LaTiNi₂Ge₂ [P-3m1]; r²SCAN; DOS near E_F (about ±0.2 eV) 0.592 states/eV per atom